Crystal; Symmetry; Case; Theory; Remark; Result
AlN(10-10), with one NH2 on each top Al and one H on each top N; -; reaction N-H* + TiCl4 → N-TiCl3* + HCl (first ligand exchange), 0.93 nm² cell; rev-vdW-DF2//r²SCAN+rVV10; not checked against measurements; E_ads of the unreacted molecule (negative = bound) -1.34 eV
Te diffusion along the Σ9 (221)[1-10] symmetric tilt grain boundary in fcc Ag; -; -; PBEsol; the same calculation in r2SCAN missed its lab check; "substitutional tellurium energy relative to the most stable tellurium state there 0.00 eV; relative energy of the substitutional Te–vacancy pair on Ag sites, referenced to the most stable Te state there 0.14 eV; energy of interstitial or interstitialcy Te above the most favourable Te configuration there 0.83 eV"
ZnInGaO4; No. 160; interstitial potassium atom; HSE06; "a lower state may be missing; this method missed its lab check"; "highest stable defect charge state 1 e; lowest stable charge state 0.00 e"
tetragonal KNbO3(001) thin film (space group P4mm) with silver (001) top and bottom electrodes shorted together; -; t_FE = 16 cation layers, NbO2 bottom termination, KO top termination, fcc Ag strained to the FE lattice, sharp interfaces, single domain, P↑ (spontaneously flipped from P↓); LDA on r²SCAN+rVV10 geometries; "not checked against measurements; sensitive to the k-mesh; carriers spilled into the film in r2SCAN+rVV10, so barriers and fields reflect a pinned band edge, not the interface"; out-of-plane internal field E_int in the film (positive if parallel to the polarization) 3.5 MV/cm
bare TiN(100) surface; -; "RuO4 adsorbed on a full inhibitor layer of ethanol (bound by EtOH → C2H5O* + ½ H2; 6.7 per nm²), simulation cell cross-section 1.78 nm²"; optB88-vdW//r²SCAN+rVV10; "not checked against measurements; its electronic state is in doubt; the adsorbed precursor is ionized, so this holds only at about one per cell"; molecular adsorption energy, E(surface + molecule) − E(surface) − E(molecule) -1.10 eV
Ru(0001) with a quarter monolayer of atomic oxygen adsorbed at hcp hollows in a (2×2) arrangement; -; Cl atom (bonded to Si, and to Ru of the surface) of intact adsorbed SiH3Cl, adsorbate coverage of 0.99 per nm²; RPBE ΔSCF on r²SCAN+rVV10 geometries; "not checked against measurements; at best metastable, as a reacted form is lower"; Cl 2p3/2 binding energy shift relative to Cl bonded to Si in gas-phase SiH3Cl (work function of the adsorbate-free surface added) -1.21 eV
GaAs(110), with one OH on each top Ga and one H on each top As; -; etch step *Ga + *OH + HF(g) + H2O(g) → *Ga-F + H2O(g) + H2O(g) (HF turning OH into H2O, with H2O as the proton's relay), 1.35 nm^2 surface supercell; RPBE//r²SCAN+rVV10; "not checked against measurements; a better way to the gas may need less; the surface is metastable, as it has a lower form"; co-desorption energy of the two gaseous products 0.60 eV
RuAl; Pm-3m; (210) surface, 16.0 Å slab, relaxed in the 1×1 cell, cut between atomic planes 0.67 Å apart, with Ru outermost on one side and Al on the other, on the side cut with Ru outermost, for the Ru atom 2.49 Å below the outermost atom; r2SCAN; r2SCAN probably overstates the clean faces' magnetism; "z − z_bulk (z along the outward surface normal) 0.01 Å; lateral displacement relative to the bulk-terminated position 0.04 Å; Bader effective charge Q -2.12 e; nearest Ru–Al separation 2.531 Å; local magnetic moment 0.08 Bohr magnetons"